Relaxed structures from a DFT study of Mg at the Σ9 (114)[1-10] symmetric tilt grain boundary in fcc Cu

They can include metastable forms and reference structures, such as a clean host or a free molecule. Learned potentials proposed many of the starting structures, and made any amorphous part.

A slab (215 Cu and 1 Mg atoms), relaxed in r2SCAN with the first 32 atoms held:
216
Lattice="10.1135 0 0 5.0567 10.727 0 0 0 35.8" pbc="T T F"
Cu 0.633 1.252 16.306
Cu 3.161 1.252 16.306
Cu 5.69 1.252 16.306
Cu 8.218 1.252 16.306
Cu 4.426 5.955 16.878
Cu 6.954 5.955 16.878
Cu 9.482 5.955 16.878
Cu 12.01 5.955 16.878
Cu 6.954 10.02 17.302
Cu 9.482 10.02 17.302
Cu 12.01 10.02 17.302
Cu 14.539 10.02 17.302
Cu 1.897 2.639 17.849
Cu 4.426 2.639 17.849
Cu 6.954 2.639 17.849
Cu 9.482 2.639 17.849
Cu 5.69 8.003 17.95
Cu 8.218 8.003 17.95
Cu 10.746 8.003 17.95
Cu 13.274 8.003 17.95
Cu 3.161 4.656 18.496
Cu 5.69 4.656 18.496
Cu 8.218 4.656 18.496
Cu 10.746 4.656 18.496
Cu 0.633 0.592 18.92
Cu 3.161 0.592 18.92
Cu 5.69 0.592 18.92
Cu 8.218 0.592 18.92
Cu 4.426 6.616 19.492
Cu 6.954 6.616 19.492
Cu 9.482 6.616 19.492
Cu 12.01 6.616 19.492
Cu 5.682 8.278 6.5
Cu 8.21 8.278 6.5
Cu 10.738 8.278 6.5
Cu 13.267 8.278 6.5
Cu 6.946 6.105 6.95
Cu 9.475 6.105 6.95
Cu 4.418 6.105 6.95
Cu 12.003 6.105 6.95
Cu 6.946 10.294 7.475
Cu 9.474 10.294 7.476
Cu 12.002 10.294 7.476
Cu 14.531 10.294 7.476
Cu 3.153 4.061 7.904
Cu 5.681 4.061 7.904
Cu 8.209 4.061 7.904
Cu 10.738 4.06 7.904
Cu 4.417 8.01 8.541
Cu 6.946 8.01 8.541
Cu 9.474 8.01 8.541
Cu 12.002 8.009 8.541
Cu 3.152 1.515 8.58
Cu 5.681 1.515 8.58
Cu 8.209 1.515 8.58
Cu 10.737 1.515 8.58
Cu 4.416 5.664 9.337
Cu 6.944 5.664 9.337
Cu 9.473 5.664 9.337
Cu 12.001 5.664 9.337
Cu 5.683 9.897 9.59
Cu 8.211 9.898 9.589
Cu 10.739 9.898 9.589
Cu 13.268 9.897 9.59
Cu 1.889 3.264 9.946
Cu 4.417 3.264 9.946
Cu 6.946 3.264 9.946
Cu 9.474 3.264 9.946
Cu 5.682 7.437 10.585
Cu 8.21 7.437 10.585
Cu 10.739 7.437 10.586
Cu 13.267 7.437 10.586
Cu 1.893 0.964 10.775
Cu 4.421 0.964 10.775
Cu 6.95 0.964 10.775
Cu 9.478 0.964 10.775
Cu 3.155 5.005 11.399
Cu 5.683 5.005 11.399
Cu 8.211 5.005 11.399
Cu 10.74 5.005 11.399
Cu 4.422 9.294 11.661
Cu 6.951 9.294 11.661
Cu 9.479 9.294 11.661
Cu 12.007 9.294 11.661
Cu 3.16 2.7 12.144
Cu 5.688 2.7 12.144
Cu 8.217 2.7 12.144
Cu 10.745 2.7 12.144
Cu 4.423 6.779 12.632
Cu 6.951 6.779 12.632
Cu 9.48 6.779 12.632
Cu 12.008 6.779 12.632
Cu 0.633 0.368 12.876
Cu 3.162 0.368 12.876
Cu 5.69 0.368 12.876
Cu 8.219 0.368 12.876
Cu 4.426 4.416 13.568
Cu 6.954 4.416 13.567
Cu 9.482 4.416 13.568
Cu 12.011 4.416 13.568
Cu 5.69 8.623 13.688
Cu 8.219 8.623 13.688
Cu 10.747 8.623 13.688
Cu 13.275 8.623 13.688
Cu 1.899 2.12 14.314
Cu 4.427 2.12 14.315
Cu 6.956 2.12 14.315
Cu 9.484 2.12 14.314
Cu 3.162 6.211 14.731
Cu 5.69 6.211 14.731
Cu 8.219 6.211 14.731
Cu 10.747 6.211 14.731
Cu 6.956 10.402 14.882
Cu 9.485 10.402 14.882
Cu 12.013 10.402 14.882
Cu 14.541 10.402 14.882
Cu 4.426 8.118 15.766
Cu 6.954 8.118 15.766
Cu 9.483 8.118 15.766
Cu 12.011 8.118 15.766
Cu 3.16 3.863 15.871
Cu 5.689 3.863 15.871
Cu 8.217 3.863 15.871
Cu 10.745 3.863 15.871
Cu 4.425 9.228 19.929
Cu 6.953 9.228 19.929
Cu 9.481 9.228 19.927
Cu 12.01 9.228 19.927
Cu 3.162 2.755 20.031
Cu 5.689 2.755 20.031
Cu 8.217 2.755 20.031
Cu 10.746 2.755 20.031
Cu 3.164 5.039 20.914
Cu 5.692 5.038 20.914
Cu 8.22 5.039 20.914
Cu 10.749 5.039 20.915
Cu 1.897 0.849 21.07
Cu 4.425 0.849 21.07
Cu 6.955 0.849 21.07
Cu 9.483 0.849 21.07
Cu 5.692 7.484 21.483
Cu 8.22 7.484 21.483
Cu 10.748 7.484 21.481
Cu 13.277 7.484 21.482
Cu 1.897 3.259 22.106
Cu 4.425 3.258 22.108
Cu 6.955 3.257 22.108
Cu 9.483 3.259 22.107
Cu 5.689 9.783 22.234
Cu 8.218 9.782 22.232
Cu 10.746 9.781 22.229
Cu 13.274 9.781 22.232
Cu 4.425 5.727 22.92
Cu 6.955 5.727 22.92
Cu 9.483 5.729 22.921
Cu 12.011 5.729 22.921
Cu 3.155 1.418 23.175
Cu 5.687 1.417 23.17
Cu 8.219 1.418 23.175
Cu 10.744 1.42 23.175
Cu 4.424 8.063 23.649
Cu 6.953 8.063 23.649
Cu 9.483 8.063 23.648
Cu 12.007 8.062 23.648
Cu 3.154 3.922 24.138
Cu 5.686 3.924 24.134
Cu 8.219 3.922 24.138
Cu 10.743 3.924 24.137
Cu 6.944 10.369 24.405
Cu 9.476 10.371 24.4
Cu 12.003 10.37 24.4
Cu 14.535 10.37 24.405
Cu 3.158 6.323 25.017
Cu 5.686 6.323 25.015
Cu 8.214 6.323 25.017
Cu 10.743 6.326 25.02
Cu 1.882 2.069 25.236
Cu 4.416 2.071 25.22
Cu 6.947 2.071 25.22
Cu 9.482 2.069 25.236
Cu 5.681 8.628 25.838
Cu 8.218 8.627 25.832
Cu 10.738 8.63 25.844
Cu 13.258 8.626 25.831
Cu 4.42 4.528 26.201
Cu 6.945 4.528 26.201
Cu 9.477 4.534 26.208
Cu 12.002 4.534 26.208
Cu 0.623 0.293 26.506
Cu 3.143 0.297 26.466
Cu 5.679 0.301 26.47
Cu 8.215 0.297 26.465
Cu 4.419 6.875 27.201
Cu 6.942 6.875 27.201
Cu 9.472 6.888 27.211
Cu 12.003 6.888 27.211
Cu 5.681 2.645 27.265
Cu 10.738 2.642 27.294
Cu 3.147 2.654 27.265
Cu 8.215 2.654 27.265
Cu 6.97 9.372 27.873
Cu 9.479 9.417 27.893
Cu 11.995 9.417 27.893
Cu 14.504 9.373 27.873
Cu 5.681 4.942 28.316
Cu 3.162 4.958 28.309
Cu 8.201 4.958 28.31
Cu 10.738 4.957 28.314
Cu 3.233 0.758 28.839
Cu 8.132 0.758 28.838
Cu 5.683 0.748 28.862
Mg 0.626 0.613 29.233
Cu 4.423 2.942 29.305
Cu 6.94 2.942 29.305
Cu 1.909 2.989 29.315
Cu 9.454 2.989 29.315

A slab (215 Cu and 1 Mg atoms), relaxed in r2SCAN with the first 32 atoms held:
216
Lattice="10.1135 0 0 5.0567 10.727 0 0 0 35.8" pbc="T T F"
Cu 0.633 1.252 16.306
Cu 3.161 1.252 16.306
Cu 5.69 1.252 16.306
Cu 8.218 1.252 16.306
Cu 4.426 5.955 16.878
Cu 6.954 5.955 16.878
Cu 9.482 5.955 16.878
Cu 12.01 5.955 16.878
Cu 6.954 10.02 17.302
Cu 9.482 10.02 17.302
Cu 12.01 10.02 17.302
Cu 14.539 10.02 17.302
Cu 1.897 2.639 17.849
Cu 4.426 2.639 17.849
Cu 6.954 2.639 17.849
Cu 9.482 2.639 17.849
Cu 5.69 8.003 17.95
Cu 8.218 8.003 17.95
Cu 10.746 8.003 17.95
Cu 13.274 8.003 17.95
Cu 3.161 4.656 18.496
Cu 5.69 4.656 18.496
Cu 8.218 4.656 18.496
Cu 10.746 4.656 18.496
Cu 0.633 0.592 18.92
Cu 3.161 0.592 18.92
Cu 5.69 0.592 18.92
Cu 8.218 0.592 18.92
Cu 4.426 6.616 19.492
Cu 6.954 6.616 19.492
Cu 9.482 6.616 19.492
Cu 12.01 6.616 19.492
Cu 5.681 8.278 6.5
Cu 8.21 8.277 6.5
Cu 10.738 8.277 6.5
Cu 13.267 8.277 6.5
Cu 6.946 6.105 6.95
Cu 9.474 6.105 6.95
Cu 4.418 6.105 6.95
Cu 12.003 6.105 6.95
Cu 6.946 10.294 7.476
Cu 9.474 10.294 7.476
Cu 12.002 10.294 7.476
Cu 14.531 10.294 7.476
Cu 3.152 4.061 7.904
Cu 5.681 4.061 7.904
Cu 8.209 4.061 7.904
Cu 10.737 4.06 7.904
Cu 4.417 8.009 8.541
Cu 6.945 8.009 8.541
Cu 9.473 8.009 8.541
Cu 12.002 8.009 8.541
Cu 3.152 1.515 8.58
Cu 5.681 1.515 8.58
Cu 8.209 1.515 8.58
Cu 10.737 1.515 8.58
Cu 4.416 5.664 9.337
Cu 6.944 5.664 9.337
Cu 9.472 5.664 9.337
Cu 12.001 5.664 9.337
Cu 5.683 9.897 9.589
Cu 8.211 9.897 9.589
Cu 10.739 9.897 9.589
Cu 13.268 9.897 9.589
Cu 1.889 3.264 9.946
Cu 4.417 3.264 9.946
Cu 6.945 3.264 9.946
Cu 9.474 3.264 9.946
Cu 5.682 7.437 10.585
Cu 8.21 7.437 10.585
Cu 10.739 7.437 10.585
Cu 13.267 7.437 10.585
Cu 1.893 0.964 10.775
Cu 4.421 0.964 10.775
Cu 6.95 0.964 10.775
Cu 9.478 0.964 10.775
Cu 3.154 5.005 11.399
Cu 5.683 5.005 11.399
Cu 8.211 5.005 11.399
Cu 10.739 5.005 11.399
Cu 4.422 9.294 11.661
Cu 6.95 9.294 11.661
Cu 9.479 9.294 11.661
Cu 12.007 9.294 11.661
Cu 3.16 2.7 12.144
Cu 5.688 2.7 12.144
Cu 8.217 2.7 12.144
Cu 10.745 2.7 12.144
Cu 4.423 6.779 12.632
Cu 6.951 6.779 12.632
Cu 9.48 6.779 12.632
Cu 12.008 6.779 12.632
Cu 0.633 0.368 12.876
Cu 3.162 0.368 12.876
Cu 5.69 0.368 12.876
Cu 8.219 0.368 12.876
Cu 4.425 4.416 13.568
Cu 6.954 4.416 13.568
Cu 9.482 4.416 13.568
Cu 12.01 4.416 13.568
Cu 5.69 8.623 13.688
Cu 8.219 8.623 13.688
Cu 10.747 8.623 13.688
Cu 13.275 8.623 13.688
Cu 1.899 2.12 14.314
Cu 4.428 2.12 14.314
Cu 6.956 2.12 14.314
Cu 9.484 2.12 14.314
Cu 3.162 6.211 14.731
Cu 5.69 6.211 14.731
Cu 8.219 6.211 14.731
Cu 10.747 6.211 14.731
Cu 6.956 10.402 14.882
Cu 9.485 10.402 14.882
Cu 12.013 10.402 14.882
Cu 14.541 10.402 14.882
Cu 4.426 8.119 15.766
Cu 6.954 8.118 15.766
Cu 9.482 8.119 15.766
Cu 12.011 8.119 15.766
Cu 3.16 3.863 15.871
Cu 5.689 3.863 15.871
Cu 8.217 3.863 15.871
Cu 10.745 3.863 15.871
Cu 4.424 9.228 19.927
Cu 6.953 9.228 19.927
Cu 9.481 9.228 19.927
Cu 12.01 9.227 19.927
Cu 3.16 2.755 20.032
Cu 5.69 2.754 20.031
Cu 8.22 2.755 20.032
Cu 10.746 2.755 20.033
Cu 3.163 5.039 20.915
Cu 5.692 5.038 20.915
Cu 8.221 5.039 20.915
Cu 10.749 5.039 20.914
Cu 4.425 0.848 21.069
Cu 6.955 0.848 21.069
Cu 1.897 0.85 21.071
Cu 9.483 0.85 21.071
Cu 5.692 7.484 21.481
Cu 8.22 7.483 21.483
Cu 10.748 7.482 21.483
Cu 13.276 7.483 21.482
Cu 1.896 3.262 22.112
Cu 4.424 3.257 22.106
Cu 6.957 3.257 22.107
Cu 9.485 3.262 22.112
Cu 5.69 9.782 22.23
Cu 8.217 9.78 22.23
Cu 10.746 9.778 22.229
Cu 13.276 9.78 22.23
Cu 4.425 5.728 22.92
Cu 6.955 5.728 22.921
Cu 9.485 5.728 22.922
Cu 12.009 5.728 22.922
Cu 3.156 1.421 23.174
Cu 5.687 1.417 23.168
Cu 8.218 1.42 23.174
Cu 10.744 1.424 23.176
Cu 4.426 8.062 23.648
Cu 6.952 8.061 23.648
Cu 9.481 8.059 23.65
Cu 12.009 8.058 23.65
Cu 3.155 3.926 24.139
Cu 5.686 3.922 24.128
Cu 8.218 3.926 24.14
Cu 10.743 3.931 24.152
Cu 6.944 10.372 24.396
Cu 9.475 10.368 24.393
Cu 12.005 10.368 24.393
Cu 14.536 10.372 24.396
Cu 3.158 6.317 25.019
Cu 5.686 6.319 25.018
Cu 8.213 6.317 25.019
Cu 10.742 6.317 25.03
Cu 1.887 2.078 25.233
Cu 4.417 2.07 25.219
Cu 6.947 2.07 25.219
Cu 9.477 2.077 25.233
Cu 5.681 8.62 25.842
Cu 8.201 8.629 25.828
Cu 10.738 8.628 25.832
Cu 13.275 8.63 25.828
Cu 4.421 4.517 26.199
Cu 6.944 4.517 26.199
Cu 9.482 4.536 26.244
Cu 11.997 4.536 26.244
Cu 0.623 0.294 26.464
Cu 3.152 0.291 26.458
Cu 5.68 0.292 26.458
Cu 8.207 0.291 26.458
Cu 4.423 6.865 27.212
Cu 6.938 6.865 27.212
Cu 9.445 6.903 27.191
Cu 12.029 6.904 27.191
Cu 3.148 2.632 27.275
Cu 5.681 2.634 27.267
Cu 8.213 2.632 27.275
Cu 10.738 2.651 27.298
Cu 6.947 9.399 27.884
Cu 9.476 9.399 27.884
Cu 11.998 9.399 27.884
Cu 14.527 9.399 27.883
Cu 3.212 4.903 28.324
Cu 5.681 4.91 28.327
Cu 8.15 4.903 28.324
Mg 10.737 5.125 28.724
Cu 3.167 0.693 28.846
Cu 5.681 0.713 28.849
Cu 8.195 0.693 28.846
Cu 0.625 0.694 28.851
Cu 1.908 2.815 29.346
Cu 9.454 2.815 29.346
Cu 4.423 2.879 29.316
Cu 6.939 2.879 29.317

A slab (215 Cu and 1 Mg atoms), relaxed in r2SCAN with the first 32 atoms held:
216
Lattice="10.1135 0 0 5.0567 10.727 0 0 0 35.8" pbc="T T F"
Cu 0.633 1.252 16.306
Cu 3.161 1.252 16.306
Cu 5.69 1.252 16.306
Cu 8.218 1.252 16.306
Cu 4.426 5.955 16.878
Cu 6.954 5.955 16.878
Cu 9.482 5.955 16.878
Cu 12.01 5.955 16.878
Cu 6.954 10.02 17.302
Cu 9.482 10.02 17.302
Cu 12.01 10.02 17.302
Cu 14.539 10.02 17.302
Cu 1.897 2.639 17.849
Cu 4.426 2.639 17.849
Cu 6.954 2.639 17.849
Cu 9.482 2.639 17.849
Cu 5.69 8.003 17.95
Cu 8.218 8.003 17.95
Cu 10.746 8.003 17.95
Cu 13.274 8.003 17.95
Cu 3.161 4.656 18.496
Cu 5.69 4.656 18.496
Cu 8.218 4.656 18.496
Cu 10.746 4.656 18.496
Cu 0.633 0.592 18.92
Cu 3.161 0.592 18.92
Cu 5.69 0.592 18.92
Cu 8.218 0.592 18.92
Cu 4.426 6.616 19.492
Cu 6.954 6.616 19.492
Cu 9.482 6.616 19.492
Cu 12.01 6.616 19.492
Cu 5.682 8.278 6.495
Cu 8.21 8.278 6.495
Cu 10.738 8.278 6.495
Cu 13.267 8.278 6.495
Cu 4.418 6.104 6.945
Cu 6.946 6.104 6.945
Cu 9.475 6.104 6.945
Cu 12.003 6.104 6.945
Cu 6.946 10.295 7.47
Cu 9.474 10.295 7.47
Cu 12.002 10.295 7.47
Cu 14.531 10.294 7.47
Cu 3.152 4.058 7.898
Cu 5.681 4.058 7.898
Cu 8.209 4.059 7.898
Cu 10.738 4.059 7.898
Cu 4.417 8.009 8.537
Cu 6.945 8.009 8.537
Cu 9.474 8.009 8.537
Cu 12.002 8.009 8.537
Cu 3.152 1.516 8.575
Cu 5.681 1.516 8.574
Cu 8.209 1.516 8.575
Cu 10.737 1.516 8.575
Cu 4.416 5.663 9.333
Cu 6.944 5.663 9.333
Cu 9.472 5.663 9.333
Cu 12.001 5.663 9.333
Cu 5.683 9.898 9.586
Cu 8.211 9.898 9.586
Cu 10.74 9.898 9.586
Cu 13.268 9.897 9.586
Cu 1.889 3.264 9.942
Cu 4.417 3.264 9.942
Cu 6.946 3.264 9.942
Cu 9.474 3.264 9.942
Cu 5.682 7.437 10.582
Cu 8.21 7.437 10.582
Cu 10.739 7.437 10.582
Cu 13.267 7.437 10.582
Cu 1.893 0.964 10.772
Cu 4.422 0.964 10.772
Cu 6.95 0.964 10.772
Cu 9.478 0.964 10.772
Cu 3.154 5.005 11.396
Cu 5.683 5.005 11.396
Cu 8.211 5.005 11.396
Cu 10.739 5.005 11.396
Cu 4.422 9.294 11.658
Cu 6.95 9.294 11.658
Cu 9.479 9.294 11.658
Cu 12.007 9.294 11.658
Cu 3.16 2.7 12.142
Cu 5.688 2.7 12.142
Cu 8.217 2.7 12.142
Cu 10.745 2.7 12.142
Cu 4.423 6.779 12.63
Cu 6.951 6.779 12.629
Cu 9.479 6.779 12.63
Cu 12.008 6.779 12.63
Cu 0.633 0.369 12.874
Cu 3.162 0.369 12.874
Cu 5.69 0.368 12.874
Cu 8.219 0.368 12.874
Cu 4.425 4.416 13.566
Cu 6.954 4.416 13.566
Cu 9.482 4.416 13.566
Cu 12.01 4.416 13.566
Cu 5.69 8.623 13.687
Cu 8.219 8.623 13.687
Cu 10.747 8.623 13.687
Cu 13.275 8.623 13.687
Cu 1.899 2.12 14.313
Cu 4.427 2.12 14.314
Cu 6.956 2.12 14.314
Cu 9.484 2.12 14.314
Cu 3.162 6.21 14.73
Cu 5.69 6.211 14.73
Cu 8.219 6.211 14.73
Cu 10.747 6.21 14.73
Cu 6.956 10.402 14.882
Cu 9.485 10.402 14.881
Cu 12.013 10.402 14.882
Cu 14.541 10.402 14.881
Cu 4.426 8.119 15.765
Cu 6.954 8.119 15.765
Cu 9.482 8.119 15.765
Cu 12.011 8.119 15.765
Cu 3.16 3.863 15.871
Cu 5.688 3.863 15.871
Cu 8.217 3.863 15.871
Cu 10.745 3.863 15.871
Cu 4.424 9.227 19.927
Cu 6.953 9.226 19.927
Cu 9.482 9.227 19.927
Cu 12.01 9.227 19.928
Cu 3.161 2.756 20.034
Cu 5.689 2.755 20.034
Cu 8.219 2.755 20.034
Cu 10.747 2.756 20.034
Cu 3.162 5.041 20.916
Cu 5.691 5.037 20.914
Cu 8.222 5.038 20.913
Cu 10.75 5.041 20.916
Cu 1.898 0.847 21.067
Cu 4.427 0.847 21.068
Cu 6.954 0.848 21.069
Cu 9.482 0.847 21.068
Cu 5.69 7.482 21.483
Cu 8.222 7.482 21.483
Cu 10.75 7.485 21.486
Cu 13.276 7.485 21.485
Cu 1.898 3.264 22.113
Cu 4.424 3.261 22.113
Cu 6.954 3.259 22.11
Cu 9.485 3.261 22.113
Cu 5.689 9.778 22.226
Cu 8.219 9.778 22.226
Cu 10.748 9.779 22.233
Cu 13.273 9.78 22.233
Cu 4.424 5.73 22.921
Cu 6.955 5.727 22.916
Cu 9.486 5.73 22.922
Cu 12.011 5.738 22.928
Cu 3.156 1.419 23.165
Cu 5.687 1.418 23.171
Cu 8.216 1.418 23.171
Cu 10.746 1.419 23.165
Cu 6.953 8.057 23.646
Cu 4.422 8.059 23.656
Cu 9.484 8.059 23.656
Cu 12.009 8.063 23.668
Cu 3.153 3.936 24.144
Cu 5.685 3.931 24.139
Cu 8.216 3.931 24.138
Cu 10.749 3.937 24.145
Cu 6.947 10.361 24.391
Cu 9.468 10.37 24.389
Cu 12.004 10.374 24.404
Cu 14.54 10.37 24.389
Cu 3.152 6.327 25.045
Cu 5.687 6.315 25.013
Cu 8.213 6.315 25.013
Cu 10.747 6.327 25.046
Cu 1.889 2.062 25.218
Cu 4.409 2.081 25.212
Cu 6.946 2.088 25.219
Cu 9.484 2.081 25.212
Cu 5.684 8.611 25.842
Cu 8.207 8.611 25.842
Cu 10.732 8.643 25.849
Cu 13.272 8.643 25.849
Cu 4.411 4.521 26.218
Cu 6.947 4.534 26.218
Cu 9.483 4.521 26.218
Cu 12.003 4.514 26.239
Cu 5.654 0.331 26.442
Cu 8.233 0.332 26.442
Cu 0.627 0.271 26.46
Cu 3.147 0.27 26.46
Cu 4.481 6.84 27.212
Cu 9.409 6.839 27.212
Cu 6.945 6.863 27.229
Cu 3.155 2.595 27.272
Cu 10.735 2.595 27.272
Cu 5.679 2.65 27.271
Cu 8.21 2.65 27.272
Mg 12.001 7.006 27.628
Cu 6.944 9.385 27.894
Cu 9.497 9.386 27.892
Cu 14.505 9.386 27.892
Cu 12.001 9.598 27.884
Cu 3.184 4.818 28.369
Cu 10.706 4.817 28.37
Cu 5.688 4.907 28.35
Cu 8.203 4.907 28.35
Cu 0.626 0.686 28.856
Cu 3.152 0.686 28.856
Cu 5.666 0.749 28.863
Cu 8.225 0.749 28.862
Cu 1.889 2.84 29.324
Cu 4.42 2.858 29.335
Cu 6.945 2.895 29.32
Cu 9.471 2.858 29.336

A slab (216 Cu and 1 Mg atoms), relaxed in r2SCAN with the first 32 atoms held:
217
Lattice="10.1135 0 0 5.0567 10.727 0 0 0 35.8" pbc="T T F"
Cu 0.633 1.252 16.306
Cu 3.161 1.252 16.306
Cu 5.69 1.252 16.306
Cu 8.218 1.252 16.306
Cu 4.426 5.955 16.878
Cu 6.954 5.955 16.878
Cu 9.482 5.955 16.878
Cu 12.01 5.955 16.878
Cu 6.954 10.02 17.302
Cu 9.482 10.02 17.302
Cu 12.01 10.02 17.302
Cu 14.539 10.02 17.302
Cu 1.897 2.639 17.849
Cu 4.426 2.639 17.849
Cu 6.954 2.639 17.849
Cu 9.482 2.639 17.849
Cu 5.69 8.003 17.95
Cu 8.218 8.003 17.95
Cu 10.746 8.003 17.95
Cu 13.274 8.003 17.95
Cu 3.161 4.656 18.496
Cu 5.69 4.656 18.496
Cu 8.218 4.656 18.496
Cu 10.746 4.656 18.496
Cu 0.633 0.592 18.92
Cu 3.161 0.592 18.92
Cu 5.69 0.592 18.92
Cu 8.218 0.592 18.92
Cu 4.426 6.616 19.492
Cu 6.954 6.616 19.492
Cu 9.482 6.616 19.492
Cu 12.01 6.616 19.492
Mg 1.885 2.118 6.464
Cu 5.683 8.284 6.488
Cu 8.208 8.284 6.487
Cu 10.738 8.273 6.491
Cu 13.266 8.272 6.491
Cu 4.419 6.103 6.939
Cu 6.946 6.107 6.941
Cu 9.473 6.103 6.939
Cu 12.003 6.081 6.931
Cu 6.945 10.318 7.444
Cu 9.462 10.307 7.449
Cu 14.542 10.306 7.45
Cu 12.002 10.286 7.467
Cu 3.149 4.048 7.875
Cu 10.739 4.049 7.876
Cu 5.676 4.059 7.898
Cu 8.213 4.06 7.898
Cu 4.419 8.01 8.528
Cu 6.945 8.011 8.53
Cu 9.471 8.011 8.528
Cu 12.001 7.998 8.528
Cu 3.186 1.496 8.61
Cu 5.689 1.517 8.574
Cu 8.201 1.518 8.573
Cu 10.703 1.496 8.61
Cu 4.409 5.663 9.329
Cu 6.944 5.661 9.328
Cu 9.477 5.663 9.329
Cu 12 5.664 9.338
Cu 5.685 9.881 9.595
Cu 8.208 9.881 9.595
Cu 10.735 9.898 9.575
Cu 13.272 9.898 9.575
Cu 6.946 3.266 9.944
Cu 1.889 3.269 9.974
Cu 4.418 3.27 9.953
Cu 9.473 3.27 9.953
Cu 5.683 7.434 10.579
Cu 8.21 7.434 10.579
Cu 10.736 7.442 10.578
Cu 13.269 7.442 10.578
Cu 1.893 0.956 10.773
Cu 4.424 0.96 10.777
Cu 6.95 0.963 10.77
Cu 9.476 0.96 10.778
Cu 3.157 5.007 11.396
Cu 5.685 5.007 11.396
Cu 8.209 5.007 11.396
Cu 10.737 5.007 11.396
Cu 4.422 9.291 11.663
Cu 6.951 9.286 11.671
Cu 9.48 9.292 11.662
Cu 12.008 9.295 11.651
Cu 5.691 2.701 12.144
Cu 8.215 2.701 12.144
Cu 3.163 2.698 12.152
Cu 10.742 2.698 12.153
Cu 4.423 6.781 12.628
Cu 6.951 6.78 12.63
Cu 9.48 6.781 12.628
Cu 12.008 6.782 12.624
Cu 0.635 0.366 12.875
Cu 3.161 0.366 12.875
Cu 5.692 0.368 12.873
Cu 8.218 0.368 12.873
Cu 4.426 4.417 13.565
Cu 6.954 4.417 13.568
Cu 9.481 4.418 13.566
Cu 12.01 4.418 13.562
Cu 5.689 8.62 13.692
Cu 8.22 8.62 13.692
Cu 10.748 8.623 13.688
Cu 13.273 8.624 13.687
Cu 1.899 2.12 14.317
Cu 4.429 2.12 14.317
Cu 6.955 2.12 14.314
Cu 9.482 2.121 14.318
Cu 3.161 6.211 14.729
Cu 5.689 6.211 14.731
Cu 8.219 6.212 14.73
Cu 10.747 6.212 14.729
Cu 6.956 10.402 14.883
Cu 9.484 10.403 14.88
Cu 12.013 10.403 14.882
Cu 14.542 10.403 14.881
Cu 4.424 8.118 15.767
Cu 6.954 8.118 15.767
Cu 9.484 8.118 15.767
Cu 12.011 8.119 15.766
Cu 3.16 3.864 15.869
Cu 5.689 3.864 15.872
Cu 8.217 3.864 15.871
Cu 10.746 3.864 15.868
Cu 4.424 9.227 19.926
Cu 6.952 9.228 19.927
Cu 9.48 9.228 19.927
Cu 12.009 9.227 19.926
Cu 3.161 2.755 20.033
Cu 5.689 2.755 20.032
Cu 8.218 2.755 20.032
Cu 10.746 2.755 20.033
Cu 3.164 5.039 20.916
Cu 5.692 5.039 20.916
Cu 8.22 5.039 20.916
Cu 10.748 5.039 20.915
Cu 1.897 0.848 21.067
Cu 4.426 0.848 21.067
Cu 6.954 0.848 21.068
Cu 9.482 0.848 21.067
Cu 5.692 7.484 21.484
Cu 8.22 7.484 21.484
Cu 10.748 7.484 21.483
Cu 13.276 7.484 21.483
Cu 1.897 3.26 22.11
Cu 4.426 3.26 22.11
Cu 6.954 3.26 22.11
Cu 9.482 3.26 22.11
Cu 5.689 9.78 22.23
Cu 8.217 9.78 22.23
Cu 10.746 9.78 22.23
Cu 13.274 9.78 22.23
Cu 4.426 5.732 22.922
Cu 6.954 5.732 22.922
Cu 9.483 5.732 22.922
Cu 12.011 5.732 22.922
Cu 3.158 1.416 23.166
Cu 5.686 1.416 23.168
Cu 8.215 1.416 23.167
Cu 10.743 1.416 23.166
Cu 4.423 8.064 23.654
Cu 6.952 8.064 23.655
Cu 9.48 8.064 23.655
Cu 12.009 8.064 23.654
Cu 3.158 3.931 24.138
Cu 5.686 3.931 24.137
Cu 8.214 3.931 24.137
Cu 10.743 3.931 24.137
Cu 6.946 10.369 24.399
Cu 9.475 10.369 24.399
Cu 12.003 10.369 24.398
Cu 14.532 10.369 24.399
Cu 3.157 6.328 25.023
Cu 5.685 6.328 25.023
Cu 8.214 6.328 25.023
Cu 10.742 6.328 25.023
Cu 1.889 2.074 25.212
Cu 4.417 2.074 25.213
Cu 6.946 2.074 25.212
Cu 9.474 2.074 25.213
Cu 5.68 8.628 25.852
Cu 8.209 8.628 25.852
Cu 10.738 8.628 25.852
Cu 13.266 8.628 25.852
Cu 4.418 4.534 26.209
Cu 6.946 4.534 26.209
Cu 9.475 4.534 26.209
Cu 12.003 4.534 26.209
Cu 0.623 0.301 26.461
Cu 3.151 0.301 26.461
Cu 5.68 0.301 26.46
Cu 8.208 0.301 26.46
Cu 4.416 6.879 27.218
Cu 6.944 6.879 27.217
Cu 9.473 6.879 27.218
Cu 12.001 6.879 27.218
Cu 3.152 2.646 27.257
Cu 5.681 2.646 27.257
Cu 8.209 2.646 27.257
Cu 10.737 2.646 27.257
Cu 6.945 9.425 27.893
Cu 9.473 9.425 27.893
Cu 12.001 9.425 27.894
Cu 14.53 9.425 27.894
Cu 3.153 4.931 28.323
Cu 5.681 4.931 28.323
Cu 8.209 4.931 28.322
Cu 10.738 4.931 28.323
Cu 0.625 0.742 28.848
Cu 3.153 0.742 28.848
Cu 5.681 0.742 28.848
Cu 8.21 0.742 28.848
Cu 1.888 2.914 29.298
Cu 4.417 2.915 29.298
Cu 6.945 2.914 29.298
Cu 9.473 2.914 29.298
